1. CdSe [Fm-3m, #225], Bi_Cd, 1 in 16: r2SCAN (remark: doubtful) ΔE_sub 0.47 eV
2. ScZrZn3, (010)-oriented film, about 13 Å thick (on the ordered crystal's own axes), with Mg for the outermost Sc: HSE06 calculated bandgap 0.00 eV
3. CoRhAs2P2 [Pc]: r2SCAN reciprocal of the direction-averaged inverse hole effective mass 0.299 m0, median optical transition energy 2.961 eV, energy relative to the composition-weighted average of RhAsP and CoAsP in their P21/c forms 22.60 meV per atom
4. ordered AlAs0.25Sb0.75 [I-42m, #121], neutral V_Sb (site 2 of 3), 32-atom cell: HSE06 calculated width of the largest electronic gap close to E_F 0.221 eV, calculated HOMO-LUMO gap 0.000 eV
5. cubic CaZrF6(001) surface [Fm-3m, #225], 4.3 Å film: PET-OMAD-S+D3(BJ) (machine-learned potential) γ_surf 0.42 J m-2
6. ordered CdS0.6Se0.4 [C2, #5], neutral V_Cd (site 3 of 3), 30-atom cell, from the pure elements: HSE06 (remark: doubtful: it includes the strain energy of another functional's geometry) formation enthalpy 4.89 eV
7. SrMg2H6 [P-31m, #162], Au_Mg, 1 in 6: LDA M_tot per cell 0.936 Bohr magnetons, largest local magnetic moment (spin contribution) 0.208 Bohr magnetons
8. TiNbWAl [F-43m], (110) surface, 11.2 Å film: r2SCAN γ_surf 2.33 J m-2
9. Nb2Mo8CuPtAl4 [Cm, #8]: r2SCAN calculated bandgap 0.00 eV
10. AgP2VS6, ultrathin sheet: WC (remark: not the ground state) DOS within ~0.4 eV of E_F 0.296 states/eV per atom, spin polarization near the Fermi level 21.87 %, largest local magnetic moment (spin contribution) 1.228 Bohr magnetons
11. TaV2Mn3 [P4/mmm, #123], neutral Vac_Mn (next to 6 Mn, 4 Ta and 4 V), 24-atom cell, from the pure elements: r²SCAN+rVV10 formation enthalpy 2.28 eV
12. LaCu2Zn4 [I4/mmm, #139]: MACE-MPA-0 (machine-learned potential) bulk modulus K 77 GPa